Relaxed structures from a DFT study of these cases:
- In on Si's site with added H near the interface of pseudomorphic Si0.75Ge0.25 on Si(001)
- In on Si's site near the interface of pseudomorphic Si0.75Ge0.25 on Si(001)

They can include metastable forms and reference structures, such as a clean host or a free molecule. Learned potentials proposed many of the starting structures, and made any amorphous part.

A periodic cell (Ge30HInSi209), relaxed in r2SCAN:
241
Lattice="12.174 0 0 0 12.174 0 0 0 32.9198" pbc="T T T"
Si 7.917 0.599 0.698
Si 11.564 1.854 0.705
Si 3.039 3.032 0.721
Si 6.682 4.287 0.7
Ge 10.346 5.476 0.724
Si 1.831 6.685 0.718
Si 5.472 7.926 0.718
Ge 9.124 9.135 0.722
Ge 0.63 10.309 0.7
Si 4.271 11.565 0.725
Ge 0.015 0.025 2.094
Si 3.661 1.215 2.087
Ge 7.312 2.444 2.09
Si 10.969 3.634 2.112
Si 2.408 4.851 2.068
Si 6.107 6.108 2.064
Si 9.753 7.31 2.126
Si 1.232 8.48 2.114
Si 4.86 9.739 2.095
Si 8.476 10.978 2.094
Ge 4.25 5.495 3.442
Si 7.914 6.71 3.442
Si 1.866 0.608 3.471
Si 5.472 1.797 3.465
Si 9.164 3.03 3.48
Si 0.605 4.274 3.463
Si 11.583 7.894 3.479
Si 3.042 9.134 3.47
Si 6.675 10.353 3.465
Ge 10.31 11.567 3.5
Si 6.091 0.002 4.84
Si 3.614 7.317 4.841
Si 7.299 8.517 4.792
Si 10.976 9.709 4.83
Si 2.468 10.972 4.826
Si 9.723 1.244 4.892
Ge 1.213 2.433 4.867
Ge 4.872 3.625 4.877
Ge 8.535 4.878 4.854
Si 0.007 6.077 4.856
Si 7.891 0.638 6.22
Si 10.385 5.464 6.249
Si 1.825 6.681 6.222
Ge 5.483 7.882 6.2
Ge 9.139 9.079 6.201
Ge 0.622 10.365 6.221
Si 4.264 11.612 6.198
Si 11.538 1.824 6.264
Si 3.033 3.047 6.279
Si 6.71 4.252 6.259
Si 0 0.026 7.634
Si 3.658 1.222 7.612
Si 7.307 2.438 7.613
Si 10.964 3.648 7.63
Si 2.432 4.875 7.617
Si 6.085 6.053 7.617
Si 9.727 7.248 7.614
Si 1.211 8.496 7.579
Ge 4.882 9.78 7.592
Ge 8.542 10.974 7.608
Si 1.833 0.629 8.977
Si 5.479 1.851 8.968
Si 9.133 3.026 8.983
Si 0.617 4.264 8.993
Si 4.266 5.446 8.974
Si 7.91 6.646 8.966
Ge 11.559 7.912 8.996
Ge 3.008 9.141 8.992
Si 6.712 10.347 8.986
Si 10.379 11.571 9.015
Si 1.256 2.45 10.347
Si 8.498 4.837 10.337
Ge 6.116 0.017 10.355
Si 9.735 1.209 10.355
Si 4.872 3.647 10.361
Si 0.03 6.073 10.376
Ge 3.661 7.265 10.394
Ge 7.319 8.5 10.363
Si 10.955 9.758 10.401
Si 2.374 10.986 10.357
Ge 11.594 1.795 11.731
Si 3.051 3.062 11.736
Si 6.7 4.245 11.725
Ge 10.326 5.501 11.724
Ge 4.216 11.583 11.736
Si 7.95 0.612 11.76
Si 1.814 6.671 11.781
Si 5.502 7.87 11.773
Si 9.14 9.153 11.766
Si 0.609 10.34 11.757
Si 3.623 1.253 13.117
Si 7.317 2.431 13.093
Si 2.451 4.861 13.136
Si 6.113 6.051 13.12
Si 9.701 7.329 13.126
Si 1.243 8.522 13.11
Ge 4.869 9.716 13.145
Si 8.531 10.965 13.136
Si 0.014 12.134 13.148
Ge 10.961 3.653 13.164
Si 1.842 0.595 14.478
Ge 5.481 1.826 14.51
Si 9.086 3.038 14.495
Si 0.649 4.259 14.516
Si 4.293 5.459 14.484
Si 7.907 6.693 14.506
Ge 11.558 7.937 14.491
Si 3.027 9.104 14.53
Si 6.712 10.363 14.508
Si 10.358 11.547 14.503
Si 3.698 7.272 15.849
Si 2.456 10.973 15.849
Ge 9.725 1.211 15.896
Ge 1.233 2.416 15.906
Si 4.874 3.674 15.907
Si 8.493 4.841 15.851
Ge 0.016 6.074 15.923
Si 7.288 8.534 15.852
Si 10.954 9.76 15.904
Si 6.092 12.148 15.905
Si 10.284 5.421 17.231
Si 1.919 6.691 17.244
Si 9.093 9.141 17.212
Si 0.641 10.394 17.207
Si 7.887 0.592 17.291
Si 11.559 1.825 17.305
Si 3.075 3.051 17.29
Si 6.695 4.269 17.268
Si 5.488 7.915 17.251
Si 4.263 11.554 17.257
Si 9.535 7.246 18.491
Si 1.434 8.613 18.486
Si 3.673 1.208 18.632
Si 7.297 2.437 18.636
Si 6.048 6.082 18.639
Si 4.913 9.748 18.633
Si 8.527 10.941 18.634
Si 0.03 12.166 18.637
Si 10.942 3.65 18.655
Si 2.426 4.861 18.653
In 11.706 7.538 19.668
Si 1.859 0.572 20.001
Si 5.484 1.823 20.008
Si 9.115 3.048 20.009
Si 0.625 4.176 20.022
Si 4.244 5.46 20.009
Si 7.856 6.687 20.005
Si 3.115 9.135 20.005
Si 6.718 10.356 20.007
Si 10.35 11.596 19.979
H 11.242 8.674 21.095
Si 6.093 0.001 21.372
Si 9.735 1.229 21.372
Si 1.243 2.37 21.37
Si 4.872 3.645 21.373
Si 8.518 4.876 21.368
Si 3.655 7.29 21.369
Si 7.3 8.53 21.373
Si 2.454 10.938 21.37
Si 0.065 5.9 21.491
Si 10.861 10.016 21.625
Si 7.91 0.613 22.742
Si 11.569 1.829 22.738
Si 3.048 3.042 22.738
Si 6.697 4.264 22.735
Si 5.476 7.913 22.736
Si 4.266 11.568 22.739
Si 10.336 5.454 22.761
Si 1.856 6.677 22.766
Si 9.049 9.171 22.829
Si 0.654 10.414 22.816
Si 3.657 1.222 24.104
Si 7.306 2.441 24.102
Si 10.942 3.64 24.123
Si 2.462 4.864 24.125
Si 6.091 6.089 24.1
Si 9.745 7.308 24.105
Si 1.212 8.517 24.106
Si 4.865 9.74 24.101
Si 0.015 0.05 24.155
Si 8.47 10.994 24.167
Si 1.843 0.641 25.496
Si 5.481 1.828 25.464
Si 9.126 3.027 25.481
Si 0.612 4.265 25.462
Si 4.281 5.471 25.479
Si 7.917 6.694 25.462
Si 11.563 7.916 25.471
Si 3.04 9.133 25.461
Si 6.658 10.359 25.503
Si 10.345 11.574 25.482
Si 6.066 0.012 26.849
Si 1.225 2.46 26.847
Si 4.883 3.65 26.835
Si 8.522 4.866 26.826
Si 0.001 6.088 26.826
Si 3.655 7.306 26.82
Si 7.304 8.519 26.827
Si 10.955 9.742 26.831
Si 2.435 10.962 26.827
Si 9.734 1.215 26.851
Si 7.903 0.605 28.2
Si 11.569 1.835 28.196
Si 3.054 3.058 28.198
Si 6.702 4.257 28.195
Si 10.347 5.475 28.184
Si 1.83 6.702 28.182
Si 5.478 7.91 28.182
Si 9.128 9.132 28.188
Si 0.61 10.353 28.184
Si 4.246 11.573 28.203
Si 0.006 0.004 29.546
Si 2.441 4.883 29.549
Si 6.08 6.085 29.545
Si 9.735 7.301 29.539
Si 1.222 8.527 29.542
Si 4.873 9.736 29.54
Si 3.646 1.228 29.559
Si 7.303 2.432 29.558
Si 10.957 3.658 29.556
Si 8.519 10.955 29.553
Si 1.824 0.613 30.914
Si 5.474 1.829 30.919
Si 9.128 3.041 30.911
Si 0.618 4.269 30.906
Si 4.26 5.485 30.917
Si 7.905 6.697 30.897
Si 11.565 7.909 30.889
Si 3.054 9.126 30.903
Si 6.691 10.347 30.906
Si 10.352 11.573 30.9
Si 10.955 9.736 32.232
Si 9.745 1.218 32.273
Si 1.218 2.441 32.27
Si 4.857 3.655 32.278
Si 8.497 4.868 32.252
Si 0.02 6.1 32.258
Si 3.652 7.308 32.281
Si 7.277 8.514 32.256
Si 2.474 10.961 32.253
Si 6.088 12.171 32.272

A periodic cell (Ge30HInSi209), relaxed in r2SCAN:
241
Lattice="12.174 0 0 0 12.174 0 0 0 32.9198" pbc="T T T"
Si 7.923 0.599 0.696
Si 11.571 1.853 0.704
Si 3.045 3.032 0.719
Si 6.688 4.286 0.699
Ge 10.351 5.475 0.722
Si 1.837 6.684 0.716
Si 5.478 7.926 0.715
Ge 9.129 9.134 0.721
Ge 0.636 10.308 0.699
Si 4.276 11.564 0.723
Ge 0.021 0.024 2.094
Si 3.666 1.215 2.086
Ge 7.316 2.443 2.088
Si 10.974 3.633 2.111
Si 2.413 4.85 2.066
Si 6.112 6.108 2.061
Si 9.757 7.309 2.124
Si 1.237 8.479 2.113
Si 4.865 9.738 2.093
Si 8.481 10.978 2.093
Ge 4.255 5.496 3.441
Si 7.918 6.71 3.44
Si 1.87 0.608 3.47
Si 5.476 1.797 3.464
Si 9.168 3.03 3.479
Si 0.609 4.274 3.462
Si 11.587 7.894 3.478
Si 3.046 9.134 3.468
Si 6.678 10.353 3.463
Ge 10.314 11.567 3.499
Si 6.094 0.002 4.839
Si 3.618 7.317 4.84
Si 7.302 8.517 4.79
Si 10.979 9.709 4.829
Si 2.471 10.972 4.825
Si 9.726 1.244 4.891
Ge 1.216 2.433 4.867
Ge 4.875 3.626 4.875
Ge 8.538 4.878 4.853
Si 0.01 6.077 4.855
Si 7.894 0.639 6.219
Si 10.388 5.465 6.248
Si 1.827 6.682 6.222
Ge 5.486 7.884 6.199
Ge 9.142 9.08 6.2
Ge 0.625 10.366 6.22
Si 4.266 11.613 6.198
Si 11.54 1.825 6.264
Si 3.035 3.049 6.278
Si 6.712 4.253 6.258
Si 0.001 0.027 7.633
Si 3.66 1.224 7.611
Si 7.308 2.439 7.612
Si 10.964 3.65 7.63
Si 2.433 4.877 7.616
Si 6.087 6.055 7.616
Si 9.728 7.249 7.613
Si 1.213 8.497 7.578
Ge 4.884 9.782 7.592
Ge 8.543 10.975 7.607
Si 1.834 0.631 8.976
Si 5.481 1.853 8.968
Si 9.133 3.029 8.984
Si 0.617 4.266 8.992
Si 4.267 5.449 8.973
Si 7.91 6.648 8.966
Ge 11.56 7.914 8.996
Ge 3.009 9.143 8.991
Si 6.713 10.35 8.987
Si 10.379 11.573 9.014
Si 1.256 2.452 10.347
Si 8.496 4.84 10.34
Ge 6.117 0.02 10.356
Si 9.735 1.212 10.354
Si 4.874 3.651 10.36
Si 0.029 6.075 10.376
Ge 3.662 7.267 10.395
Ge 7.318 8.502 10.363
Si 10.955 9.76 10.401
Si 2.374 10.988 10.356
Ge 11.592 1.796 11.731
Si 3.052 3.067 11.732
Si 6.697 4.249 11.729
Ge 10.325 5.505 11.724
Ge 4.215 11.585 11.735
Si 7.95 0.617 11.762
Si 1.812 6.674 11.78
Si 5.502 7.872 11.775
Si 9.139 9.156 11.766
Si 0.608 10.343 11.756
Si 3.623 1.259 13.112
Si 7.318 2.437 13.097
Si 2.45 4.864 13.134
Si 6.108 6.055 13.128
Si 9.699 7.332 13.126
Si 1.24 8.526 13.11
Ge 4.865 9.717 13.145
Si 8.53 10.968 13.136
Si 0.011 12.136 13.148
Ge 10.959 3.655 13.163
Si 1.841 0.604 14.471
Ge 5.479 1.828 14.51
Si 9.086 3.046 14.501
Si 0.647 4.26 14.511
Si 4.282 5.469 14.492
Si 7.906 6.695 14.509
Ge 11.554 7.945 14.492
Si 3.021 9.107 14.532
Si 6.707 10.368 14.505
Si 10.355 11.548 14.506
Si 7.277 8.538 15.846
Si 2.458 10.986 15.838
Ge 9.723 1.214 15.897
Ge 1.23 2.419 15.905
Si 4.871 3.677 15.903
Si 8.499 4.85 15.863
Ge 0.015 6.076 15.912
Si 3.675 7.277 15.866
Si 10.95 9.763 15.911
Si 6.091 12.151 15.907
Si 10.306 5.421 17.235
Si 5.479 7.915 17.248
Si 9.078 9.134 17.215
Si 0.652 10.403 17.2
Si 7.888 0.59 17.294
Si 11.56 1.82 17.306
Si 3.075 3.048 17.287
Si 6.692 4.268 17.264
Si 1.888 6.686 17.259
Si 4.262 11.552 17.256
Si 9.534 7.221 18.491
Si 1.399 8.601 18.49
Si 3.67 1.206 18.632
Si 7.293 2.438 18.632
Si 6.038 6.079 18.63
Si 4.906 9.742 18.635
Si 8.538 10.947 18.646
Si 0.011 12.163 18.648
Si 10.934 3.645 18.652
Si 2.43 4.859 18.652
In 11.405 8.301 19.714
Si 1.855 0.564 19.997
Si 5.482 1.82 20.006
Si 9.103 3.069 20.006
Si 0.633 4.146 20.001
Si 4.243 5.456 20.01
Si 7.837 6.698 19.994
Si 3.096 9.13 19.998
Si 6.716 10.358 20.002
Si 10.337 11.629 20.025
H 0.14 6.933 20.628
Si 6.095 0 21.371
Si 9.721 1.268 21.372
Si 1.247 2.357 21.376
Si 4.876 3.642 21.372
Si 8.503 4.894 21.353
Si 3.659 7.287 21.367
Si 7.302 8.535 21.369
Si 2.453 10.93 21.37
Si 10.896 9.924 21.529
Si 0.139 5.787 21.584
Si 7.914 0.611 22.739
Si 11.569 1.818 22.736
Si 3.058 3.028 22.74
Si 6.7 4.262 22.736
Si 5.482 7.912 22.733
Si 4.27 11.559 22.734
Si 10.314 5.472 22.757
Si 1.913 6.655 22.827
Si 9.09 9.161 22.781
Si 0.635 10.38 22.775
Si 0.021 0.018 24.134
Si 3.664 1.208 24.104
Si 7.311 2.436 24.1
Si 10.959 3.643 24.109
Si 6.098 6.088 24.098
Si 9.747 7.323 24.105
Si 1.219 8.518 24.107
Si 4.873 9.736 24.099
Si 8.494 10.973 24.137
Si 2.494 4.831 24.16
Si 1.842 0.629 25.483
Si 5.488 1.823 25.464
Si 9.135 3.032 25.469
Si 0.618 4.26 25.47
Si 4.306 5.465 25.497
Si 7.923 6.694 25.459
Si 11.572 7.914 25.47
Si 3.049 9.131 25.461
Si 6.677 10.355 25.485
Si 10.351 11.566 25.468
Si 6.079 0.004 26.84
Si 9.746 1.213 26.835
Si 1.229 2.446 26.843
Si 4.897 3.639 26.845
Si 8.53 4.865 26.823
Si 0.008 6.087 26.828
Si 3.663 7.305 26.823
Si 7.311 8.52 26.822
Si 10.962 9.741 26.827
Si 2.442 10.96 26.824
Si 7.915 0.605 28.189
Si 11.574 1.828 28.192
Si 3.059 3.052 28.195
Si 6.715 4.252 28.198
Si 10.354 5.473 28.183
Si 1.837 6.699 28.183
Si 5.488 7.91 28.181
Si 9.136 9.13 28.184
Si 0.617 10.35 28.182
Si 4.257 11.57 28.196
Si 0.012 0 29.544
Si 2.447 4.879 29.547
Si 6.089 6.082 29.543
Si 9.741 7.299 29.538
Si 1.229 8.525 29.541
Si 4.88 9.735 29.538
Si 8.527 10.956 29.547
Si 3.654 1.223 29.555
Si 7.314 2.426 29.557
Si 10.964 3.653 29.553
Si 1.832 0.61 30.911
Si 5.482 1.826 30.916
Si 9.137 3.037 30.911
Si 0.624 4.265 30.904
Si 4.267 5.482 30.913
Si 7.912 6.696 30.896
Si 11.571 7.907 30.888
Si 3.061 9.125 30.901
Si 6.699 10.348 30.902
Si 10.358 11.571 30.898
Si 8.503 4.866 32.25
Si 10.961 9.733 32.231
Si 9.752 1.215 32.273
Si 1.225 2.438 32.267
Si 4.864 3.653 32.275
Si 0.026 6.097 32.255
Si 3.658 7.306 32.278
Si 7.284 8.514 32.253
Si 2.48 10.959 32.251
Si 6.094 12.17 32.27

A periodic cell (Ge30HInSi209), relaxed in r2SCAN:
241
Lattice="12.174 0 0 0 12.174 0 0 0 32.9198" pbc="T T T"
Si 7.915 0.6 0.699
Si 11.563 1.855 0.706
Si 3.037 3.033 0.722
Si 6.68 4.288 0.701
Ge 10.344 5.477 0.724
Si 1.829 6.686 0.719
Si 5.469 7.925 0.718
Ge 9.122 9.136 0.723
Ge 0.628 10.309 0.702
Si 4.269 11.565 0.726
Ge 0.014 0.026 2.096
Si 3.66 1.216 2.088
Ge 7.31 2.445 2.09
Si 10.968 3.635 2.114
Si 2.407 4.851 2.069
Si 6.106 6.109 2.064
Si 9.752 7.311 2.126
Si 1.231 8.481 2.115
Si 4.858 9.739 2.095
Si 8.475 10.979 2.095
Ge 4.249 5.496 3.443
Si 7.912 6.711 3.442
Si 1.865 0.61 3.472
Si 5.471 1.798 3.466
Si 9.163 3.032 3.481
Si 0.604 4.276 3.465
Si 11.582 7.896 3.48
Si 3.041 9.136 3.471
Si 6.673 10.354 3.465
Ge 10.309 11.569 3.501
Si 6.09 0.003 4.841
Si 3.614 7.318 4.842
Si 7.298 8.518 4.793
Si 10.975 9.711 4.831
Si 2.468 10.974 4.827
Si 9.722 1.245 4.893
Ge 1.212 2.435 4.869
Ge 4.871 3.627 4.878
Ge 8.534 4.88 4.855
Si 0.006 6.079 4.858
Si 7.891 0.64 6.221
Si 1.824 6.684 6.224
Ge 5.482 7.884 6.201
Ge 9.138 9.081 6.202
Ge 0.622 10.367 6.222
Si 4.263 11.614 6.2
Si 11.538 1.826 6.266
Si 3.032 3.05 6.281
Si 6.709 4.254 6.26
Si 10.384 5.466 6.25
Si 0 0.028 7.636
Si 3.659 1.225 7.614
Si 7.307 2.44 7.614
Si 10.964 3.651 7.632
Si 2.432 4.878 7.619
Si 6.085 6.056 7.619
Si 9.727 7.251 7.615
Si 1.211 8.499 7.581
Ge 4.882 9.783 7.593
Ge 8.542 10.976 7.609
Si 1.834 0.631 8.979
Si 5.48 1.854 8.97
Si 9.133 3.029 8.985
Si 0.617 4.268 8.995
Si 4.266 5.449 8.976
Si 7.909 6.65 8.968
Ge 11.559 7.915 8.998
Ge 3.008 9.145 8.993
Si 6.712 10.35 8.988
Si 10.379 11.574 9.016
Si 1.257 2.453 10.348
Si 8.499 4.841 10.339
Ge 6.116 0.02 10.356
Si 9.736 1.213 10.357
Si 4.874 3.651 10.363
Si 0.031 6.077 10.378
Ge 3.662 7.269 10.396
Ge 7.319 8.504 10.366
Si 10.956 9.762 10.403
Si 2.376 10.989 10.36
Ge 11.594 1.798 11.733
Si 3.052 3.066 11.737
Si 6.701 4.25 11.728
Ge 10.327 5.506 11.725
Ge 4.218 11.586 11.74
Si 7.95 0.615 11.761
Si 1.814 6.676 11.782
Si 5.502 7.875 11.777
Si 9.141 9.158 11.769
Si 0.61 10.345 11.759
Si 3.623 1.257 13.12
Si 7.317 2.435 13.093
Si 2.453 4.866 13.135
Si 6.115 6.057 13.124
Si 9.704 7.334 13.128
Si 1.245 8.527 13.113
Si 8.533 10.97 13.139
Ge 10.962 3.657 13.165
Ge 4.872 9.72 13.152
Si 0.015 12.139 13.15
Si 1.842 0.6 14.483
Ge 5.481 1.832 14.512
Si 9.086 3.04 14.493
Si 0.651 4.265 14.514
Si 4.293 5.466 14.485
Si 7.91 6.7 14.509
Ge 11.56 7.943 14.494
Si 3.026 9.111 14.535
Si 6.717 10.366 14.516
Si 10.359 11.553 14.507
Si 8.493 4.843 15.847
Ge 9.725 1.218 15.899
Ge 1.232 2.423 15.907
Si 4.873 3.681 15.909
Ge 0.02 6.079 15.921
Si 3.701 7.279 15.851
Si 7.301 8.54 15.863
Si 10.955 9.766 15.907
Si 2.453 10.979 15.857
Si 6.093 12.155 15.906
Si 10.286 5.42 17.222
Si 1.921 6.697 17.245
Si 9.108 9.144 17.231
Si 0.635 10.402 17.217
Si 7.887 0.599 17.293
Si 11.56 1.835 17.308
Si 3.074 3.058 17.292
Si 6.695 4.277 17.267
Si 5.494 7.92 17.251
Si 4.264 11.561 17.259
Si 9.57 7.239 18.495
Si 1.438 8.62 18.488
Si 0.021 0.004 18.646
Si 3.672 1.215 18.634
Si 7.295 2.446 18.635
Si 6.058 6.091 18.641
Si 4.923 9.754 18.631
Si 8.534 10.955 18.643
Si 10.943 3.661 18.657
Si 2.428 4.869 18.657
In 11.745 7.527 19.705
Si 1.856 0.581 20.001
Si 5.483 1.831 20.009
Si 9.105 3.082 20.007
Si 0.623 4.193 20.029
Si 4.25 5.467 20.009
Si 7.87 6.706 20.001
Si 3.127 9.139 19.999
Si 6.722 10.368 20.009
Si 10.329 11.664 19.997
H 10.836 8.832 20.71
Si 6.09 0.009 21.373
Si 9.716 1.281 21.379
Si 1.239 2.38 21.371
Si 4.872 3.651 21.375
Si 8.512 4.899 21.371
Si 3.658 7.294 21.37
Si 7.301 8.542 21.374
Si 2.459 10.938 21.358
Si 0.068 5.903 21.526
Si 10.825 10.035 21.592
Si 7.904 0.623 22.746
Si 11.566 1.833 22.738
Si 3.048 3.041 22.739
Si 6.696 4.27 22.738
Si 5.478 7.916 22.736
Si 4.264 11.567 22.737
Si 10.328 5.452 22.774
Si 1.871 6.668 22.781
Si 9.045 9.179 22.837
Si 0.647 10.36 22.765
Si 0.003 0.014 24.116
Si 3.652 1.218 24.102
Si 7.299 2.445 24.107
Si 10.941 3.637 24.133
Si 2.468 4.855 24.135
Si 6.089 6.092 24.103
Si 9.742 7.311 24.109
Si 1.214 8.505 24.108
Si 4.864 9.741 24.1
Si 8.464 11 24.171
Si 1.828 0.623 25.472
Si 5.474 1.829 25.466
Si 9.121 3.026 25.485
Si 0.611 4.264 25.467
Si 4.283 5.471 25.485
Si 7.914 6.697 25.465
Si 11.562 7.914 25.473
Si 3.039 9.134 25.461
Si 6.652 10.361 25.505
Si 10.344 11.571 25.477
Si 9.734 1.212 26.849
Si 1.218 2.445 26.835
Si 4.881 3.648 26.84
Si 8.519 4.866 26.829
Si 0 6.087 26.83
Si 3.652 7.306 26.821
Si 7.3 8.521 26.829
Si 10.953 9.741 26.83
Si 2.43 10.962 26.824
Si 6.061 0.014 26.851
Si 7.902 0.603 28.198
Si 11.567 1.833 28.195
Si 3.046 3.05 28.192
Si 6.7 4.255 28.198
Si 10.345 5.475 28.186
Si 1.828 6.702 28.184
Si 5.475 7.911 28.184
Si 9.126 9.132 28.188
Si 0.608 10.352 28.184
Si 4.241 11.574 28.202
Si 0.004 0.003 29.547
Si 2.437 4.878 29.545
Si 6.078 6.084 29.546
Si 9.733 7.301 29.541
Si 1.22 8.527 29.543
Si 4.869 9.737 29.54
Si 3.643 1.227 29.56
Si 7.303 2.43 29.558
Si 10.956 3.657 29.557
Si 8.517 10.955 29.554
Si 1.822 0.612 30.916
Si 5.473 1.828 30.919
Si 9.127 3.04 30.912
Si 0.616 4.268 30.907
Si 4.256 5.482 30.914
Si 7.902 6.697 30.898
Si 11.563 7.91 30.89
Si 3.051 9.127 30.904
Si 6.688 10.348 30.906
Si 10.35 11.573 30.901
Si 10.953 9.736 32.233
Si 9.744 1.218 32.275
Si 1.216 2.441 32.27
Si 4.856 3.655 32.278
Si 8.495 4.868 32.252
Si 0.018 6.1 32.258
Si 3.649 7.306 32.279
Si 7.275 8.514 32.257
Si 2.472 10.961 32.255
Si 6.086 12.171 32.273
